1. tungsten trioxide (Pbcm, No. 57): GGA-PBEsol (remark: doubtful) ⟨dNN⟩ 1.801 Å, shortest interatomic distance involving W 1.764 Å
2. ScGa2AlO6 (R3), +2.4% uniaxial strain along [0001]: PET-OMAD-S (machine-learned potential) cell volume per atom 10.0 Å³/atom
3. Si3C (R3m, No. 160), -3% uniaxial strain along [1-100]: Tersoff (force field) cell volume per atom 14.2 Å³/atom
4. In2BAlN4 (I-42m, No. 121): GGA-PBE density ρ 5.816 g/cm^3, ⟨dNN⟩ 1.809 Å, lattice parameter a 4.467 Å, lattice parameter c 9.256 Å, mean B-site bond distance (CN = 4) 1.642 Å
5. Hf2Ti2MoN5 (R3m): LDA D(E) averaged from about 0.2 eV below to about 0.2 eV above EF 0.398 states/eV per atom
6. Ga8P3As2Sb3 (Pm), -1.2% biaxial strain in the (100) plane: SevenNet-0 (machine-learned potential) cell volume per atom 24.2 Å³/atom
7. MgNiPCl (I-4m2, No. 119): RPBE cell volume per atom 18.4 Å³/atom
8. Mg2SSe (Ima2): GGA-PBE energy relative to the ordered P-4m2 structure 1.128 meV atom⁻¹
9. CoFeNi6 (Cmmm, No. 65): GGA-PBEsol density ρ 9.216 g/cm^3, ⟨dNN⟩ 2.453 Å, lattice parameter a 6.968 Å, lattice parameter b 13.89 Å, lattice parameter c 3.477 Å, mean Co-site bond distance (CN = 12) 2.456 Å
10. CoPSe3 (R-3): LDA D(E) averaged from about 0.2 eV below to about 0.2 eV above EF 0.357 states/eV per atom
11. double perovskite Cs2AgInBr6 (Fm-3m): PET-MAD-S 1.6 (machine-learned potential) lowest zone-center optical phonon frequency (negative if imaginary) -27.57 1/cm
12. VNbO4 (P-4m2, No. 115), at 6 GPa: revPBE largest on-site spin moment 1.680 μB
13. In4Al2P3Sb3 (Cm, No. 8): LDA (remark: doubtful: the gap is so narrow that the bands may be crossed or inverted) computed energy band gap 0.12 eV
14. calcium magnesium silicide (Pnma, No. 62), -0.75% biaxial strain in the (001) plane: GGA-PBEsol strain-induced change in total energy 0.956 meV atom⁻¹, average in-plane stress (tensile positive) -0.887 GPa
15. NbNiSi (F-43m, No. 216), at 6 GPa: PET-OMAD-S (machine-learned potential) cell volume per atom 14.3 Å³/atom
16. MgZnHgTe3 (Imm2, No. 44), +1% biaxial strain in the (001) plane: r²SCAN cell volume per atom 32.8 Å³/atom
17. ordered Sn0.5Ge0.5O (P4/nmm, No. 129), +1.6% biaxial strain in the (001) plane: r²SCAN+rVV10 effective mass of electrons 0.27 m_e
18. GaY2BN4 (P3m1, No. 156): GGA-PBEsol cell volume per atom 13.3 Å³/atom
19. WSiAs (P4/nmm, No. 129): GGA-PBE cell volume per atom 15.7 Å³/atom
20. P2TeSe (R-3m): r²SCAN D(E) averaged from about 0.2 eV below to about 0.2 eV above EF 0.441 states/eV per atom
21. ordered MgGe0.5Si0.5O3 (Cc, No. 9), +2.4% uniaxial strain along [010]: r²SCAN harmonic mean of the directional hole effective masses 3.944 m_e, strain-induced change in total energy 2.065 meV atom⁻¹, uniaxial tensile stress (negative in compression) 2.624 GPa
22. YLuTa2O8 (P2): MACE-MPA-0 (machine-learned potential) cell volume per atom 12.6 Å³/atom
23. ordered Zn0.75Hg0.25S0.5Se0.5 (Pmm2, No. 25): PET-OMat-S (machine-learned potential) G_Hill 25.16 GPa, isotropic Young's modulus in the Voigt–Reuss–Hill (VRH) scheme 65.75 GPa
24. TiCoSi (P-62m, No. 189), -3.6% biaxial strain in the (11-20) plane, other dimensions held: PET-OMat-S (machine-learned potential) strain-induced change in total energy 47.69 meV atom⁻¹, average in-plane stress (tensile positive) -17.89 GPa